Calculated properties

## interstitial H in amorphous In2O3 (in cells of 150 atoms)
HSE06 (relaxed in HSE06) results
remark: a learned potential made the glass; not checked against measurements; the RPA puts such levels lower in energy
standard deviation over samples of the transition level (+1/-1, between each charge's most stable site, counting only the hydride at -1): 0.08 eV